Relaxed structures from a DFT study of interstitial B in MgZnSe2 (P-4m2)

They can include metastable forms and reference structures, such as a clean host or a free molecule. Learned potentials proposed many of the starting structures, and made any amorphous part.

A periodic cell (BMg24Se48Zn24, charge +3), relaxed in r2SCAN+rVV10:
97
Lattice="0 8.1612 11.6317 8.1612 -12.2419 0 8.1612 12.2419 0" pbc="T T T"
Mg 12.293 -4.075 0.002
Mg 8.18 0.008 0.017
Mg 12.288 -0.045 0.025
Mg 8.173 4.106 -0.001
Se 8.194 -10.203 1.5
Se 8.165 -6.131 1.517
Se 4.112 -2.043 1.509
Se 8.255 -2.041 1.533
Se 12.182 2.036 1.472
Se 4.159 2.056 1.5
Se 8.173 2.066 1.519
Se 4.065 6.136 1.503
Se 12.253 6.12 1.507
Se 8.18 6.172 1.514
Se 12.492 -2.067 1.705
Se 7.843 10.201 1.689
Zn 14.168 2.274 2.748
Zn 6.111 6.161 2.817
Zn 6.12 -6.092 2.881
Zn 10.199 -6.091 2.881
Zn 6.202 -2.029 2.904
Zn 6.181 2.106 2.934
Zn 10.169 2.066 2.924
Zn 2.242 2.229 2.905
Zn 10.227 6.085 2.877
B 6.031 10.11 2.91
Zn 8.22 12.311 2.903
Zn 10.24 -2.052 2.985
Zn 10.417 10.075 3.011
Se 6.097 8.406 4.104
Se 6.117 11.912 4.115
Se 6.124 -4.07 4.27
Se 10.198 -4.093 4.298
Se 2.038 0.02 4.29
Se 6.138 0.029 4.269
Se 10.24 0.016 4.285
Se 2.056 4.142 4.316
Se 10.2 4.086 4.286
Se 14.292 4.087 4.294
Se 6.142 4.18 4.271
Se 10.19 8.104 4.317
Mg 8.148 -4.07 5.811
Mg 8.182 0.019 5.811
Mg 0.008 4.081 5.826
Mg 4.125 4.133 5.817
Mg 8.168 4.102 5.821
Mg 12.225 4.077 5.808
Mg 4.074 8.216 5.79
Mg 8.121 8.201 5.791
Mg 12.266 8.153 5.819
Mg 4.206 0.037 5.898
Mg 12.182 -0.021 5.89
Mg 8.159 12.141 5.983
Se 8.174 -6.114 7.32
Se 8.17 -2.028 7.325
Se 12.276 2.042 7.33
Se 4.092 2.093 7.338
Se 8.19 2.057 7.335
Se 12.237 6.113 7.316
Se 4.122 6.178 7.311
Se 8.157 6.159 7.31
Se 12.221 10.207 7.322
Se 8.152 14.269 7.322
Se 8.168 10.127 7.429
Se 4.097 10.191 7.376
Zn 6.12 -2.003 8.668
Zn 10.183 -2.043 8.725
Zn 6.152 2.074 8.71
Zn 10.225 2.072 8.722
Zn 2.069 6.135 8.666
Zn 6.144 6.14 8.717
Zn 10.201 6.136 8.7
Zn 14.28 6.112 8.656
Zn 6.126 14.278 8.735
Zn 10.21 14.286 8.708
Zn 6.11 10.185 8.798
Zn 10.243 10.174 8.786
Se 14.216 8.169 10.021
Se 6.106 0.008 10.075
Se 10.232 0.004 10.082
Se 2.062 4.112 10.077
Se 6.151 4.101 10.095
Se 10.248 4.114 10.116
Se 14.293 4.106 10.078
Se 2.03 8.141 10.113
Se 6.132 8.144 10.145
Se 6.139 12.255 10.111
Se 10.194 12.256 10.084
Se 10.238 8.124 10.153
Mg 8.168 0.114 11.51
Mg 16.234 8.151 11.457
Mg 8.174 16.28 11.545
Mg 4.108 4.067 11.599
Mg 8.19 4.088 11.621
Mg 4.079 8.165 11.621
Mg 4.1 12.265 11.609
Mg 12.226 12.269 11.589

A periodic cell (BMg12Se24Zn12, charge +3), relaxed in r2SCAN+rVV10 with forces of up to 0.21 eV/Å left:
49
Lattice="-4.0806 -8.1612 -5.8158 4.0806 -8.1612 5.8158 -8.1612 4.0806 5.8158" pbc="T T T"
Zn -6.151 -6.236 -2.847
Se -6.114 -4.14 -1.566
Se -2.093 -12.183 -1.489
Se -6.099 -8.201 -1.453
Se -2.055 -8.167 -1.457
Se -2.078 -4.15 -1.546
Mg -0.051 -12.319 0.023
Mg -4.131 -12.195 0.041
Mg -8.133 -8.139 0.033
Mg -4.102 -4.131 0.013
Mg -0.039 -3.997 -0.025
Mg -4.074 -8.189 0.103
Mg 0 -8.153 0.054
Mg -8.003 -4.126 0.125
B -11.886 -4.069 0.44
Se 0.022 -14.592 1.422
Se 0.041 -1.73 1.385
Se -0.078 -10.25 1.534
Se -0.027 -6.05 1.512
Se -4.075 -2.06 1.512
Se -8.104 -2.043 1.55
Se -8.132 -6.165 1.596
Se -4.097 -6.131 1.57
Se -4.136 -10.231 1.658
Zn -2.053 -6.102 2.892
Zn -10.108 -2.13 2.932
Zn -6.073 -2.11 2.93
Zn -2.072 -1.942 2.878
Zn 1.819 -10.26 3.012
Zn -2.061 -10.192 2.98
Zn -6.088 -9.929 3.007
Zn -10.136 -6.055 2.964
Zn -6.089 -6.086 2.96
Zn 1.849 -6.051 3.018
Se -1.959 -4.014 4.192
Se -2.015 -8.121 4.301
Se -6.13 -4.083 4.347
Se -6.124 -8.051 4.441
Se -6.105 -0.114 4.382
Se 2.07 -8.162 4.456
Se -6.352 -12.225 4.784
Mg -3.998 -4.057 5.655
Mg -4.02 -8.199 5.827
Mg -0.076 -8.142 5.912
Se -4.079 -6.078 7.405
Se -0.021 -6.078 7.408
Se -4.088 -2.068 7.442
Zn -1.987 -6.408 8.747
Mg -4.081 -4.089 8.893

A periodic cell (BMg24Se48Zn24, charge +3), relaxed in r2SCAN+rVV10:
97
Lattice="0 8.1612 11.6317 8.1612 -12.2419 0 8.1612 12.2419 0" pbc="T T T"
Mg 4.145 -4.107 0.01
Mg 8.174 -4.141 0.003
Mg 12.134 -0.002 0.036
Mg 4.145 4.09 0.015
Mg 8.169 4.134 0.02
Mg 12.232 4.076 0.003
Mg 4.203 -0.003 0.135
B 0.477 0.029 0.558
Se 8.207 10.533 1.43
Se 8.195 -10.497 1.457
Se 8.16 -6.242 1.478
Se 4.125 -2.077 1.54
Se 8.176 -2.071 1.498
Se 12.253 -2.046 1.501
Se 12.237 2.031 1.52
Se 8.175 2.051 1.506
Se 4.101 6.121 1.514
Se 12.236 6.104 1.516
Se 8.158 6.244 1.48
Se 4.135 2.066 1.553
Zn 6.124 -6.156 2.847
Zn 10.206 -6.155 2.829
Zn 6.176 -2.066 2.905
Zn 10.203 -2.034 2.872
Zn 14.2 1.933 2.935
Zn 10.185 2.036 2.915
Zn 6.186 2.05 2.935
Zn 6.138 6.141 2.88
Zn 10.185 6.125 2.872
Zn 6.05 10.297 2.926
Zn 2.167 2.012 2.966
Zn 10.317 10.25 2.956
Se 10.245 -4.109 4.209
Se 14.301 4.029 4.215
Se 6.15 8.218 4.221
Se 10.155 8.189 4.226
Se 6.108 -4.126 4.258
Se 2.053 0.011 4.326
Se 6.135 -0.025 4.283
Se 10.22 -0.027 4.287
Se 2.032 4.075 4.261
Se 6.146 4.109 4.271
Se 10.185 4.088 4.255
Se 6.128 12.233 4.366
Mg 8.199 -4.1 5.63
Mg 12.238 4.024 5.743
Mg 4.098 8.165 5.737
Mg 12.203 8.157 5.748
Mg 8.143 16.237 5.744
Mg 4.116 0.019 5.823
Mg 8.171 0.04 5.762
Mg 4.109 4.061 5.772
Mg 8.17 4.065 5.811
Mg 8.148 8.17 5.799
Mg 12.222 -0.017 5.851
Mg 8.183 12.249 5.872
Se 12.149 6.094 7.242
Se 8.174 2.01 7.341
Se 12.248 2.035 7.341
Se 4.092 2.052 7.341
Se 4.112 6.142 7.311
Se 8.128 6.121 7.309
Se 8.132 10.187 7.34
Se 12.162 10.185 7.288
Se 8.138 -6.11 7.35
Se 8.147 -2.099 7.369
Se 4.073 10.142 7.367
Se 8.173 14.307 7.367
Zn 2.125 5.664 8.505
Zn 10.257 -1.656 8.611
Zn 6.132 2.035 8.707
Zn 10.214 2.127 8.703
Zn 6.155 6.089 8.747
Zn 10.142 6.122 8.698
Zn 10.148 10.18 8.732
Zn 10.223 14.188 8.716
Zn 6.116 14.267 8.721
Zn 5.879 -2.011 8.771
Zn 13.997 6.066 8.755
Zn 6.141 10.206 8.754
Mg 8.18 -4.117 8.919
Se 6.117 -0.019 10.104
Se 6.146 4.054 10.099
Se 10.199 4.114 10.102
Se 14.275 4.087 10.101
Se 6.075 8.144 10.093
Se 10.167 8.141 10.085
Se 14.212 8.143 10.144
Se 6.141 12.242 10.102
Se 10.202 12.199 10.114
Se 10.227 0.11 10.161
Se 10.229 16.226 10.151
Se 1.799 8.205 10.66
Mg 8.158 -0.131 11.592
Mg 12.228 4.065 11.624
Mg 8.136 8.156 11.627
Mg 8.16 16.458 11.592

A periodic cell (BMg12Se24Zn12, charge +3), relaxed in r2SCAN+rVV10:
49
Lattice="-4.0806 -8.1612 -5.8158 4.0806 -8.1612 5.8158 -8.1612 4.0806 5.8158" pbc="T T T"
Zn -6.118 -6.161 -2.963
Se -6.067 -8.211 -1.585
Se -2 -8.223 -1.585
Se -2.15 -4.248 -1.552
Se -6.225 -4.162 -1.532
Se -1.932 -12.281 -1.432
Mg -4.02 -8.205 -0.071
Mg -4.181 -4.228 0.005
Mg -8.213 -4.252 0.071
Mg 0.013 -12.055 0.38
Se -0.026 -14.389 1.387
Se 0.016 -2.029 1.409
Se -3.915 -10.245 1.492
Se -8.095 -6.323 1.525
Se -0.071 -6.124 1.524
Se -8.157 -2.181 1.503
Se -4.12 -2.181 1.513
Se -4.081 -6.255 1.569
Se 0.06 -10.01 1.75
Zn -5.928 -9.743 2.53
Zn -10.219 -2.137 2.79
Zn -6.103 -6.205 2.937
Zn -10.071 -6.131 2.882
Zn -6.14 -2.213 2.894
Zn -2.127 -2.048 2.86
Zn -2.093 -6.142 2.989
Zn -1.997 -10.195 3.097
Se -6.09 -4.206 4.325
Se -1.99 -4.056 4.263
Se -6.13 -0.203 4.311
Se -6.19 -8.303 4.42
Se -1.94 -8.14 4.391
Mg -8.076 -10.461 4.524
Se -6.477 -12.597 4.636
Se 2.436 -8.455 4.679
Mg -8.244 -0.108 5.694
Mg -4.032 -0.115 5.717
B -8.134 3.255 5.662
Mg -4.025 -4.223 5.79
Mg -0.021 -4.179 5.833
Mg -8.139 -4.095 5.79
Mg -4.002 -8.295 5.855
Mg 0.078 -8.239 5.969
Se -4.088 -6.227 7.345
Se -0.062 -6.153 7.413
Se -4.034 -2.158 7.425
Zn -6.205 -1.594 8.388
Zn -2.112 -6.381 8.73
Zn -6.021 -6.293 8.797

A periodic cell (BMg24Se48Zn24, charge +3), relaxed in r2SCAN+rVV10:
97
Lattice="0 8.1612 11.6317 8.1612 -12.2419 0 8.1612 12.2419 0" pbc="T T T"
Mg 8.17 -12.205 0.017
Mg 8.173 -8.144 0.01
Mg 4.107 0.023 0.045
Mg 12.233 0.025 0.04
Se 8.178 -6.114 1.547
Se 4.074 -2.052 1.547
Se 8.165 -2.056 1.522
Se 12.255 -2.05 1.548
Se 8.167 2.015 1.509
Se 3.974 6.168 1.47
Se 12.371 6.18 1.463
Se 8.163 10.196 1.529
Se 8.171 -10.168 1.552
Se 4.121 2.091 1.582
Se 12.219 2.093 1.58
Se 8.171 6.127 1.598
Zn 5.976 6.69 2.532
Zn 10.366 6.708 2.518
Zn 6.133 -2.075 2.894
Zn 10.196 -2.075 2.894
Zn 6.172 1.884 2.883
Zn 10.164 1.88 2.873
Zn 2.046 2.073 2.933
Zn 14.294 2.072 2.931
Zn 6.14 10.284 2.893
Zn 10.183 10.29 2.886
Zn 6.198 -6.099 2.985
Zn 10.153 -6.097 2.998
Se 6.123 -4.064 4.324
Se 10.203 -4.062 4.329
Se 6.116 -0.064 4.313
Se 10.222 -0.061 4.309
Se 2.043 0.021 4.301
Se 14.294 0.02 4.3
Se 2.122 4.098 4.333
Se 14.212 4.1 4.33
Se 6.214 8.172 4.39
Se 10.115 8.166 4.388
Mg 8.189 5.946 4.505
Se 6.501 3.85 4.612
Se 9.84 3.845 4.613
B 8.17 3.314 5.601
Mg 8.163 -8.097 5.815
Mg 8.17 -0.07 5.782
Mg 4.072 -0.04 5.829
Mg 12.265 -0.033 5.826
Mg 8.168 12.35 5.817
Mg 8.16 -4.036 5.863
Mg 4.144 4.061 5.904
Mg 12.19 4.066 5.907
Mg 4.054 8.163 5.862
Mg 12.277 8.16 5.866
Mg 8.162 8.44 6.133
Se 8.169 2.169 7.197
Se 8.164 6.14 7.184
Se 4.033 2.004 7.337
Se 12.298 2.005 7.337
Se 4.07 6.128 7.349
Se 8.166 -6.079 7.368
Se 8.176 -2.001 7.395
Se 12.253 6.127 7.359
Se 4.103 10.202 7.371
Se 12.241 10.198 7.378
Se 8.165 14.362 7.352
Se 8.169 10.451 7.504
Zn 6.144 6.189 8.636
Zn 10.173 6.184 8.642
Zn 6.023 2.103 8.699
Zn 10.317 2.098 8.71
Zn 6.157 14.315 8.737
Zn 10.175 14.314 8.742
Zn 6.125 -2.02 8.751
Zn 10.225 -2.024 8.755
Zn 2.03 6.171 8.754
Zn 14.3 6.171 8.754
Zn 6.088 10.245 8.807
Zn 10.253 10.252 8.81
Se 6.192 4.14 10.019
Se 10.146 4.136 10.026
Se 6.164 0.07 10.072
Se 10.186 0.064 10.076
Se 2.063 4.107 10.116
Se 14.266 4.105 10.114
Se 6.123 8.162 10.106
Se 10.21 8.168 10.105
Se 14.277 8.2 10.149
Se 2.065 8.197 10.152
Se 6.121 12.302 10.155
Se 10.224 12.304 10.16
Mg 4.163 4.165 11.536
Mg 12.172 4.157 11.544
Mg 8.166 4.073 11.63
Mg 8.168 8.121 11.605
Mg 4.065 12.239 11.613
Mg 8.169 12.202 11.624
Mg 12.286 12.247 11.612
Mg 8.162 16.382 11.569

A periodic cell (BMg12Se24Zn12, charge +1), relaxed in r2SCAN+rVV10 with forces of up to 0.16 eV/Å left:
49
Lattice="-4.0806 -8.1612 -5.8158 4.0806 -8.1612 5.8158 -8.1612 4.0806 5.8158" pbc="T T T"
Zn -2.81 -6.789 -3.036
Zn -2.036 -10.391 -2.894
Zn -6.401 -6.136 -2.796
Se -1.709 -3.974 -1.664
Se -2.071 -12.374 -1.524
Se -6.141 -8.199 -1.495
Se -2.196 -8.467 -1.414
Se -6.127 -4.088 -1.446
Mg -3.946 -4.153 -0.119
Mg -0.114 -0.175 -0.099
Mg -0.024 -12.362 -0.012
Mg -4.182 -8.261 0.126
Mg -8.091 -8.081 0.108
Mg -8.148 -3.932 0.159
Se -0.526 -14.47 1.353
Se -3.964 -2.095 1.434
Se -0.054 -10.296 1.47
Se -0.01 -6.209 1.47
Se -4.054 -6.124 1.494
Se 0.027 -2.1 1.537
Se -4.124 -10.288 1.616
Se -8.142 -6.025 1.6
Se -7.947 -1.702 1.669
B -9.535 -1.367 2.847
Zn -2.052 -10.252 2.92
Zn -6.071 -6.072 2.919
Zn -2.019 -6.136 2.876
Zn -2.003 -2.063 2.914
Zn -6.145 -10.197 2.989
Zn -5.827 -1.948 2.996
Se -2.014 -8.182 4.244
Se 1.949 -8.222 4.219
Se -6.115 -8.122 4.323
Se -2.027 -4.104 4.257
Se -6.108 -4.018 4.28
Se -5.981 0.078 4.335
Se -6.109 -12.181 4.435
Mg -4.023 -7.938 5.734
Mg -8.202 -4.152 5.745
Mg -0.024 -8.151 5.828
Mg -0.023 -4.096 5.82
Mg -4.048 -3.96 5.782
Mg -7.951 -0.051 5.891
Se -4.046 -5.974 7.321
Se -0.161 -6.123 7.354
Se -4.068 -1.994 7.384
Zn -6.143 -5.99 8.51
Zn -6.144 -2.106 8.685
Zn -2.088 -6.022 8.808

A periodic cell (BMg24Se48Zn24, charge +1), relaxed in r2SCAN+rVV10 with forces of up to 0.10 eV/Å left:
97
Lattice="0 8.1612 11.6317 8.1612 -12.2419 0 8.1612 12.2419 0" pbc="T T T"
Mg 8.155 -8.102 0.005
Mg 12.229 -4.1 0.005
Mg 4.05 -0.052 0.017
Mg 8.052 -3.938 0.16
Se 3.648 -2.232 1.315
Se 8.206 -10.165 1.509
Se 12.222 -2.037 1.501
Se 4.152 2.004 1.536
Se 12.303 2.023 1.507
Se 8.298 2.206 1.473
Se 12.183 6.04 1.492
Se 4.053 6.1 1.52
Se 8.14 6.181 1.514
Se 8.023 10.239 1.487
Se 8.097 -6.062 1.558
Se 8.269 -1.671 1.674
Zn 6.253 2.305 2.766
Zn 6.038 -6.35 2.88
Zn 10.174 -6.095 2.893
Zn 5.353 -2.68 2.907
B 6.759 -1.305 2.937
Zn 14.335 1.96 2.893
Zn 2.077 2.075 2.894
Zn 10.303 2.123 2.909
Zn 10.163 6.134 2.904
Zn 6.096 6.174 2.887
Zn 6.056 10.19 2.924
Zn 9.969 10.187 2.923
Zn 10.38 -1.937 3.058
Se 2.135 -0.002 4.247
Se 6.499 0.225 4.194
Se 10.126 -4.038 4.28
Se 10.373 0.115 4.348
Se 14.267 3.943 4.314
Se 2.046 4.114 4.283
Se 10.209 4.122 4.316
Se 6.142 4.161 4.306
Se 6.032 8.167 4.305
Se 10.092 8.156 4.303
Se 6.18 12.204 4.303
Se 5.902 -4.45 4.413
Mg 4.25 -0.012 5.678
Mg 8.163 -8.163 5.804
Mg 8.049 -4.071 5.764
Mg 4.083 4.107 5.806
Mg 8.177 4.111 5.837
Mg 12.238 4.065 5.847
Mg 8.06 8.134 5.836
Mg 3.998 8.172 5.83
Mg 8.248 12.217 5.786
Mg 12.374 0.045 5.914
Mg 8.424 0.082 5.937
Mg 12.052 8.062 5.922
Se 12.284 10.221 7.248
Se 8.127 -6.1 7.299
Se 8.161 -2.032 7.29
Se 4.165 2.015 7.255
Se 4.064 6.131 7.342
Se 8.148 10.188 7.332
Se 8.141 14.258 7.292
Se 8.184 2.108 7.396
Se 12.219 2.071 7.426
Se 8.123 6.12 7.384
Se 12.173 6.053 7.43
Se 4.074 10.2 7.361
Zn 10.23 10.225 8.634
Zn 10.222 14.242 8.577
Zn 6.127 -2.018 8.685
Zn 10.185 -2.038 8.719
Zn 6.133 2.062 8.744
Zn 1.999 6.136 8.683
Zn 6.081 6.131 8.744
Zn 14.276 6.125 8.712
Zn 6.115 10.19 8.737
Zn 6.137 14.288 8.736
Zn 10.189 2.097 8.826
Zn 10.142 6.093 8.79
Se 10.243 12.254 10.016
Se 10.12 16.272 9.958
Se 6.136 0.008 10.084
Se 10.191 0 10.116
Se 6.096 4.109 10.148
Se 14.264 4.09 10.101
Se 2.03 8.16 10.085
Se 10.238 8.204 10.058
Se 14.282 8.188 10.06
Se 6.128 12.237 10.103
Se 10.092 4.12 10.25
Se 6.11 8.159 10.15
Mg 3.949 3.898 11.48
Mg 8.212 8.404 11.533
Mg 8.216 12.374 11.543
Mg 8.146 -4.033 11.602
Mg 12.256 8.165 11.603
Mg 4.083 12.212 11.627
Mg 12.243 12.186 11.577
Mg 8.159 16.36 11.596

A periodic cell (BMg12Se24Zn12, charge +1), relaxed in r2SCAN+rVV10:
49
Lattice="-4.0806 -8.1612 -5.8158 4.0806 -8.1612 5.8158 -8.1612 4.0806 5.8158" pbc="T T T"
Zn -2.021 -10.232 -2.88
Zn -6.107 -6.143 -2.909
Se -6.118 -4.116 -1.565
Se -1.996 -4.136 -1.57
Se -2.008 -12.286 -1.544
Se -6.175 -8.19 -1.534
Se -2.03 -8.192 -1.534
Mg -4.08 -8.22 -0.053
Mg -4.066 -4.174 -0.079
Mg -8.117 -4.117 -0.023
Mg -0.025 -0.011 0.012
Mg -7.944 -8.167 0.234
Mg -0.25 -4.086 0.23
Se 0 -14.31 1.529
Se 0.016 -10.252 1.522
Se -4.076 -10.25 1.475
Se -4.055 -6.189 1.474
Se 0.037 -6.201 1.524
Se -4.054 -2.153 1.453
Se -8.158 -2.107 1.492
Se -8.101 -6.08 1.607
Se -0.042 -1.997 1.625
Zn -6.09 -2.329 2.82
Zn -2.042 -10.244 2.859
Zn 2.031 -10.218 2.919
Zn -6.079 -10.134 2.873
Zn -6.029 -6.201 2.917
Zn -2.038 -6.2 2.877
Zn -10.185 -2.111 2.873
Zn -2.107 -2.093 2.941
B -6.095 -0.689 3.96
Se -6.116 -12.104 4.31
Se -6.089 -8.187 4.308
Se -2.036 -8.223 4.258
Se 2.036 -8.201 4.298
Se -6.1 -4.235 4.309
Se -2.021 -4.158 4.262
Se -6.141 0.879 4.871
Mg -8.142 -8.202 5.812
Mg -4.037 -8.223 5.808
Mg -0.025 -8.241 5.798
Mg -8.156 -4.154 5.797
Mg -4.055 -4.142 5.777
Mg 0.029 -4.13 5.769
Se -4.083 -6.165 7.339
Se 0.014 -6.175 7.319
Se -4.073 -2.126 7.343
Zn -2.03 -5.684 8.466
Zn -6.103 -2.085 8.743

A periodic cell (BMg24Se48Zn24, charge +1), relaxed in r2SCAN+rVV10:
97
Lattice="0 8.1612 11.6317 8.1612 -12.2419 0 8.1612 12.2419 0" pbc="T T T"
Mg 8.18 8.17 -0.001
Se 8.153 -10.21 1.512
Se 8.164 -6.152 1.506
Se 8.149 -2.085 1.484
Se 12.268 -2.1 1.473
Se 4.08 -2.035 1.524
Se 4.089 2.036 1.518
Se 8.148 2.049 1.521
Se 12.25 2.044 1.515
Se 4.092 6.09 1.508
Se 8.166 6.121 1.509
Se 12.249 6.119 1.505
Se 8.165 10.204 1.524
Zn 10.201 2.542 2.668
Zn 10.217 -2.312 2.82
Zn 10.208 -6.24 2.87
Zn 6.129 -6.119 2.883
Zn 6.125 -2.076 2.884
Zn 2.038 2.028 2.883
Zn 6.098 2.07 2.926
Zn 14.302 2.065 2.912
Zn 6.126 6.124 2.888
Zn 10.209 6.276 2.864
Zn 6.118 10.163 2.882
Zn 10.202 10.237 2.89
B 10.211 -0.667 3.951
Se 10.205 -4.257 4.277
Se 6.125 -4.093 4.276
Se 2.034 0.014 4.275
Se 6.136 -0.008 4.264
Se 14.253 -0.01 4.254
Se 2.042 4.019 4.292
Se 6.118 4.095 4.292
Se 14.292 4.089 4.284
Se 10.205 4.292 4.318
Se 6.127 8.15 4.282
Se 10.207 8.236 4.297
Se 10.178 0.892 4.877
Mg 8.163 -4.123 5.789
Mg 4.065 -0.008 5.786
Mg 0.008 4.075 5.817
Mg 4.074 4.074 5.821
Mg 8.127 4.139 5.832
Mg 12.282 4.13 5.826
Mg 4.085 8.118 5.79
Mg 8.161 8.178 5.809
Mg 12.251 8.167 5.806
Mg 8.158 12.241 5.779
Mg 12.488 0.04 6.048
Mg 7.878 0.041 6.071
Se 8.161 -6.13 7.344
Se 8.172 -2.089 7.345
Se 4.072 2.021 7.325
Se 4.086 6.113 7.346
Se 4.073 10.154 7.342
Se 8.156 10.219 7.325
Se 12.248 10.209 7.325
Se 8.167 14.267 7.323
Se 8.117 2.139 7.431
Se 12.287 2.133 7.423
Se 12.249 6.148 7.351
Se 8.158 6.157 7.355
Zn 6.104 -2.066 8.724
Zn 10.205 -2.053 8.748
Zn 2.042 6.11 8.718
Zn 6.117 6.14 8.731
Zn 10.204 6.128 8.716
Zn 14.288 6.128 8.724
Zn 6.14 10.19 8.725
Zn 10.203 10.212 8.701
Zn 10.201 14.273 8.71
Zn 6.048 2.074 8.769
Zn 10.202 2.056 8.764
Zn 6.193 14.311 8.767
Se 6.131 -0.007 10.081
Se 10.202 -0.007 10.097
Se 2.043 4.07 10.093
Se 6.101 4.106 10.116
Se 10.2 4.098 10.108
Se 14.312 4.101 10.112
Se 2.041 8.148 10.107
Se 6.132 8.168 10.12
Se 10.2 8.175 10.084
Se 14.27 8.162 10.118
Se 6.116 12.237 10.086
Se 10.205 12.237 10.1
Mg 8.155 -0.017 11.617
Mg 8.147 4.039 11.605
Mg 12.259 4.028 11.594
Mg 4.068 4.093 11.63
Mg 8.185 8.139 11.62
Mg 12.215 8.13 11.618
Mg 4.084 8.159 11.625
Mg 4.085 12.226 11.62
Mg 8.151 12.257 11.597
Mg 12.261 12.252 11.594
Mg 8.157 20.393 11.623

A periodic cell (BMg12Se24Zn12, charge +1), relaxed in r2SCAN+rVV10 with forces of up to 0.12 eV/Å left:
49
Lattice="-4.0806 -8.1612 -5.8158 4.0806 -8.1612 5.8158 -8.1612 4.0806 5.8158" pbc="T T T"
Zn -6.104 -6.131 -2.896
B -1.923 -12.87 -1.914
Se -6.117 -8.166 -1.525
Se -2.035 -7.98 -1.514
Se -6.082 -4.094 -1.546
Se -2.015 -4.06 -1.514
Se -2.11 -11.345 -0.951
Mg -8.134 -4.103 -0.057
Mg -4.102 -8.135 0.008
Mg -4.06 -4.086 -0.001
Se 0.001 -14.318 1.517
Se -8.155 -6.152 1.489
Se -4.054 -6.117 1.531
Se 0.045 -6.146 1.491
Se -8.161 -2.062 1.466
Se -4.061 -2.043 1.509
Se -0.001 -2.041 1.512
Se -4.114 -10.116 1.629
Se 0.052 -10.12 1.599
Zn -10.191 -5.65 2.655
Zn -6.119 -2.039 2.846
Zn -6.181 -10.219 2.937
Zn -2.016 -10.2 2.938
Zn -1.982 -6.16 2.869
Zn -6.104 -6.12 2.877
Zn -2.047 -2.019 2.908
Zn -10.169 -1.928 2.863
Se -6.128 -4.087 4.218
Se -1.986 -4.103 4.226
Se -6.11 -12.282 4.261
Se 2.067 -8.257 4.284
Se -6.187 -8.157 4.27
Se -2.031 -8.157 4.281
Se -6.122 -0.029 4.253
Mg -4.069 -4.178 5.686
Mg -4.09 -8.194 5.754
Mg 0.012 -8.186 5.781
Mg -8.115 -4.075 5.783
Mg -4.101 -0.056 5.78
Mg -8.124 -0.022 5.803
Mg -7.969 -8.118 6.031
Mg -0.295 -4.048 6.074
Se -4 -2.159 7.207
Se -4.056 -6.16 7.28
Se 0.027 -6.167 7.342
Zn -6.006 -2.278 8.594
Zn -6.033 -6.157 8.719
Zn -2.045 -6.166 8.695
Mg -4.065 -4.098 11.589

A periodic cell (BMg24Se48Zn24, charge +1), relaxed in r2SCAN+rVV10:
97
Lattice="0 8.1612 11.6317 8.1612 -12.2419 0 8.1612 12.2419 0" pbc="T T T"
Mg 8.178 -8.147 0.003
Mg 12.241 -4.09 -0.001
Mg 4.058 4.094 0.008
Se 12.289 6.044 1.446
Se 8.16 -10.195 1.512
Se 8.17 -6.113 1.529
Se 8.147 -2.054 1.523
Se 12.246 -2.056 1.525
Se 4.083 -2.047 1.529
Se 4.079 2.04 1.51
Se 8.158 2.006 1.51
Se 12.25 1.997 1.509
Se 4.091 6.127 1.533
Se 8.163 6.079 1.495
Se 8.146 10.207 1.528
Zn 10.196 10.692 2.685
Zn 10.253 5.844 2.806
Zn 6.123 -6.164 2.879
Zn 10.211 -6.086 2.895
Zn 10.197 -2.053 2.89
Zn 6.135 -2.024 2.928
Zn 10.204 1.921 2.873
Zn 6.121 2.039 2.886
Zn 14.282 2.036 2.894
Zn 2.04 2.193 2.873
Zn 6.138 6.085 2.89
Zn 6.095 10.224 2.932
B 10.247 7.492 3.931
Se 6.078 -4.101 4.264
Se 10.187 -4.07 4.278
Se 10.203 -0.057 4.299
Se 6.127 0.006 4.289
Se 14.276 0.008 4.298
Se 2.038 0.205 4.327
Se 10.208 3.912 4.277
Se 6.12 4.066 4.281
Se 14.287 4.066 4.283
Se 2.041 4.155 4.306
Se 6.125 8.152 4.272
Se 10.157 9.032 4.886
Mg 8.157 -8.143 5.818
Mg 8.144 -4.087 5.782
Mg 8.165 -0.001 5.821
Mg 12.235 -0.003 5.827
Mg 4.113 0.051 5.828
Mg 8.164 4.044 5.785
Mg 12.243 4.04 5.795
Mg 4.087 4.098 5.816
Mg 4.057 8.162 5.791
Mg 8.127 12.298 5.839
Mg 7.856 8.2 6.084
Mg 12.476 8.197 6.052
Se 8.152 -6.103 7.332
Se 8.165 -2.058 7.318
Se 8.166 2.037 7.343
Se 4.084 6.141 7.333
Se 8.166 6.072 7.347
Se 12.229 6.073 7.345
Se 4.074 10.187 7.333
Se 12.247 2.032 7.352
Se 4.082 2.071 7.356
Se 8.111 10.297 7.434
Se 12.275 10.292 7.418
Se 8.156 14.318 7.362
Zn 10.196 -2.051 8.712
Zn 10.203 2.032 8.726
Zn 6.129 2.054 8.718
Zn 2.037 6.137 8.703
Zn 6.103 6.102 8.731
Zn 10.198 6.115 8.745
Zn 14.294 6.105 8.732
Zn 6.115 14.297 8.739
Zn 10.201 14.287 8.728
Zn 6.184 -2.012 8.755
Zn 6.049 10.242 8.784
Zn 10.198 10.213 8.763
Se 6.155 0.018 10.103
Se 10.201 -0.013 10.095
Se 2.039 4.099 10.091
Se 6.111 4.085 10.116
Se 10.201 4.076 10.108
Se 14.291 4.092 10.122
Se 2.035 8.158 10.106
Se 6.121 8.157 10.092
Se 10.196 8.155 10.104
Se 14.271 8.16 10.088
Se 6.099 12.269 10.135
Se 10.201 12.251 10.114
Mg 8.139 -4.068 11.605
Mg 4.058 4.052 11.621
Mg 8.157 4.075 11.626
Mg 8.149 8.138 11.622
Mg 12.246 8.131 11.62
Mg 4.088 8.162 11.608
Mg 8.153 12.203 11.618
Mg 12.267 12.167 11.585
Mg 8.185 16.304 11.63
